First-principles data

* the reaction Ru(C6H6)(tmm)* → Ru(C6H6)* + tmm* on Ru(0001), tmm: trimethylenemethane: harmonic transition-state theory on r²SCAN+rVV10//rev-vdW-DF2 (remark: the same calculation in rev-vdW-DF2 missed its lab check on barriers; the path may rise further; only an estimate, as no saddle converged) log10(kf/s⁻¹) at 200 °C -5.5, log10(kf/s⁻¹) at 300 °C -2.5, log10(kf/s⁻¹) at 400 °C -0.4, log10(k_rev/s⁻¹) at 300 °C, per site at unit coverages -27.7, base-10 logarithm of the reactive sticking coefficient at 300 °C -0.8
* the reaction CH2* + O* → CH* + OH* on Ir(211): harmonic transition-state theory on rev-vdW-DF2 (remark: this method missed its lab check on barriers) log10 of the forward rate constant in site⁻¹ s⁻¹ at 200 °C and unit coverages -3.1, log10 of the forward rate constant in site⁻¹ s⁻¹ at 300 °C and unit coverages -0.4, log10 of the forward rate constant in site⁻¹ s⁻¹ at 400 °C and unit coverages 1.6, log10(k_rev/s⁻¹) at 300 °C, per site at unit coverages -1.0
* bond scission in adsorbed C2H6 to give 2 CH3* on Mo(321): harmonic transition-state theory on rev-vdW-DF2 (remark: this method missed its lab check on barriers) log10(kf/s⁻¹) at 200 °C -2.4, log10(kf/s⁻¹) at 300 °C 0.2, log10(kf/s⁻¹) at 400 °C 2.0, log10(k_rev/s⁻¹) at 300 °C, per site at unit coverages -9.9, base-10 logarithm of the reactive sticking coefficient at 300 °C -11.4
* reaction C2H2* → 2 CH* on N-terminated ε-TaN(10-11): harmonic transition-state theory on RPBE//rev-vdW-DF2 (remark: a much lower path may exist) log10(kf/s⁻¹) at 200 °C -10.3, log10(kf/s⁻¹) at 300 °C -6.2, log10(kf/s⁻¹) at 400 °C -3.3, log10(k_rev/s⁻¹) at 300 °C, per site at unit coverages -11.6, base-10 logarithm of the reactive sticking coefficient at 300 °C 0.0
* CH3NH* → CH2NH* + H* on the Si-terminated (10-11) surface of hexagonal MoSi2: harmonic transition-state theory on r²SCAN+rVV10//rev-vdW-DF2 (remark: the same calculation in rev-vdW-DF2 missed its lab check on barriers) log10(kf/s⁻¹) at 200 °C -0.8, log10(kf/s⁻¹) at 300 °C 1.6, log10(kf/s⁻¹) at 400 °C 3.2, log10(k_rev/s⁻¹) at 300 °C, per site at unit coverages 2.2
* N2H4* + Cl* → NH2NH* + HCl* on W(110): harmonic transition-state theory on r²SCAN+rVV10//rev-vdW-DF2 (remark: the same calculation in rev-vdW-DF2 missed its lab check on barriers) log10 of the forward rate constant in site⁻¹ s⁻¹ at 200 °C and unit coverages -3.0, log10 of the forward rate constant in site⁻¹ s⁻¹ at 300 °C and unit coverages -0.1, log10 of the forward rate constant in site⁻¹ s⁻¹ at 400 °C and unit coverages 1.9, log10(k_rev/s⁻¹) at 300 °C, per site at unit coverages 7.8
* elementary step cyclo[CH2CH2CH2CH2CH]_ads → cyclo[CH2CH2CH2CHCH]_ads + H_ads at the Si-terminated NiSi2(111) surface: harmonic transition-state theory on rev-vdW-DF2 (remark: this method missed its lab check on barriers) log10(kf/s⁻¹) at 200 °C -1.3, log10(kf/s⁻¹) at 300 °C 1.2, log10(kf/s⁻¹) at 400 °C 3.0, log10(k_rev/s⁻¹) at 300 °C, per site at unit coverages 4.4
* reaction RhO(EtCp)* → RhO* + (EtCp)* on Rh(211): harmonic transition-state theory on RPBE//rev-vdW-DF2 (remark: a bond is so stretched that an adsorbate may be little more than its pieces; the saddle has no imaginary mode on a rigid slab; the barrier may be far too high, as the path may not begin at the reactant's lowest pose) log10(kf/s⁻¹) at 200 °C 9.5, log10(kf/s⁻¹) at 300 °C 10.0, log10(kf/s⁻¹) at 400 °C 10.4
* the reaction AlH2(Me-amd)* → AlH2* + Me-amd* on Al/Sc-terminated Al3Sc(111), Me-amd: N,N'-dimethylacetamidinate: harmonic transition-state theory on r²SCAN+rVV10//rev-vdW-DF2 (remark: the same calculation in rev-vdW-DF2 missed its lab check on barriers; DFT didn't follow the whole path) log10(kf/s⁻¹) at 200 °C 10.3, log10(kf/s⁻¹) at 300 °C 11.2, log10(kf/s⁻¹) at 400 °C 11.7, log10(k_rev/s⁻¹) at 300 °C, per site at unit coverages 6.4, base-10 logarithm of the reactive sticking coefficient at 300 °C 0.0
* *SiHCl3 → *SiCl3 + *H on C54-TiSi2(111) (Si-terminated): harmonic transition-state theory on rev-vdW-DF2 (remark: this method missed its lab check on barriers; an adsorbed state has a lower form, perhaps behind a barrier; a pose with a barely broken bond is lower; an earlier saddle may be higher; only an estimate, as no saddle converged) log10(kf/s⁻¹) at 200 °C 12.6, log10(kf/s⁻¹) at 300 °C 12.5, log10(kf/s⁻¹) at 400 °C 12.4
* reaction Ti(NH2)(Cp)* + H* → Ti(NH2)* + CpH* on N/Ti-terminated TiN(100): harmonic transition-state theory on RPBE//rev-vdW-DF2 (remark: a lower minimum lies just before the saddle; only an estimate, as no saddle converged) log10 of the forward rate constant in site⁻¹ s⁻¹ at 200 °C and unit coverages -13.7, log10 of the forward rate constant in site⁻¹ s⁻¹ at 300 °C and unit coverages -8.9, log10 of the forward rate constant in site⁻¹ s⁻¹ at 400 °C and unit coverages -5.6
* reaction Co(Me-amd)2* + O* → Co(CH3NC(CH3)NCH2)(Me-amd)* + OH* on Co(0001), Me-amd: N,N'-dimethylacetamidinate: harmonic transition-state theory on r²SCAN+rVV10//rev-vdW-DF2 (remark: the same calculation in rev-vdW-DF2 missed its lab check on barriers; its magnetic state may differ from rev-vdW-DF2's) log10 of the forward rate constant in site⁻¹ s⁻¹ at 200 °C and unit coverages 4.2, log10 of the forward rate constant in site⁻¹ s⁻¹ at 300 °C and unit coverages 5.8, log10 of the forward rate constant in site⁻¹ s⁻¹ at 400 °C and unit coverages 7.0, log10(k_rev/s⁻¹) at 300 °C, per site at unit coverages 7.7
* the reaction CH3C(O)CHC(CH2)O* → CH2C(O)CHC(CH2)O* + H* on Si-terminated PtSi(011) (axes b < a < c): harmonic transition-state theory on rev-vdW-DF2 (remark: this method missed its lab check on barriers; the barrier may be too low, as DFT didn't follow the whole path) log10(kf/s⁻¹) at 200 °C 6.3, log10(kf/s⁻¹) at 300 °C 7.3, log10(kf/s⁻¹) at 400 °C 8.1, log10(k_rev/s⁻¹) at 300 °C, per site at unit coverages 4.7
* reaction Ru(dmbd)(CO)3* → Ru(dmbd)(CO)2* + CO* on Al-terminated RuAl(100), dmbd: 2,3-dimethylbutadiene: harmonic transition-state theory on RPBE//rev-vdW-DF2 (remark: the reactant is unbound in this method, so this means little) log10(kf/s⁻¹) at 200 °C 3.9, log10(kf/s⁻¹) at 300 °C 5.4, log10(kf/s⁻¹) at 400 °C 6.5
* reaction of adsorbed RhCl with adsorbed H to give adsorbed Rh and adsorbed HCl on Al/Rh-terminated RhAl(110): harmonic transition-state theory on rev-vdW-DF2 (remark: this method missed its lab check on barriers) log10 of the forward rate constant in site⁻¹ s⁻¹ at 200 °C and unit coverages -2.6, log10 of the forward rate constant in site⁻¹ s⁻¹ at 300 °C and unit coverages 0.3, log10 of the forward rate constant in site⁻¹ s⁻¹ at 400 °C and unit coverages 2.3, log10(k_rev/s⁻¹) at 300 °C, per site at unit coverages 11.4
* the reaction CH2NH2* → CHNH2* + H* on Si-terminated HfSi(210) (axes b < c < a): harmonic transition-state theory on r²SCAN+rVV10//rev-vdW-DF2 (remark: the same calculation in rev-vdW-DF2 missed its lab check on barriers) log10(kf/s⁻¹) at 200 °C 5.5, log10(kf/s⁻¹) at 300 °C 6.8, log10(kf/s⁻¹) at 400 °C 7.7, log10(k_rev/s⁻¹) at 300 °C, per site at unit coverages 4.0
* the reaction SiH2Cl2* → SiHCl2* + H* on Si/Ti-terminated Ti5Si3(0001): harmonic transition-state theory on rev-vdW-DF2 (remark: this method missed its lab check on barriers; the program warned about an electronic state; the saddle has no imaginary mode on a rigid slab; it probably has a faster way to split) log10(kf/s⁻¹) at 200 °C 9.0, log10(kf/s⁻¹) at 300 °C 9.7, log10(kf/s⁻¹) at 400 °C 10.2, log10(k_rev/s⁻¹) at 300 °C, per site at unit coverages -1.1
* reaction Si2H6* → 2 SiH3* on Sc/Si-terminated ScSi(010) (axes c < a < b): harmonic transition-state theory on r²SCAN+rVV10//rev-vdW-DF2 (remark: the same calculation in rev-vdW-DF2 missed its lab check on barriers; the barrier may be too low, as DFT didn't follow the whole path; an earlier saddle may be higher; the saddle is mainly another motion than the bond's breaking) log10(kf/s⁻¹) at 200 °C 7.0, log10(kf/s⁻¹) at 300 °C 8.1, log10(kf/s⁻¹) at 400 °C 8.9, log10(k_rev/s⁻¹) at 300 °C, per site at unit coverages 5.0, base-10 logarithm of the reactive sticking coefficient at 300 °C 0.0